{"formula": "3C-SiC", "sg": "F-43m", "case": "Al on Si's site next to B on C's site", "xc": "r2SCAN", "lowest energy found relative to the nearest pair (charge -2, 3.61 Å apart) [eV]": -0.71}